Calculated properties

RPBE//rev-vdW-DF2 run on CH₃O/Ru(101̄5) with 1.8 EtCp nm⁻² preadsorbed, 1.69 nm² of surface per periodic cell (remark: the same calculation in rev-vdW-DF2 missed its lab check on clean surfaces; the clean surface's cell may differ in width) finished: change in adsorption energy from the clean surface (positive if weaker) = 0.21 eV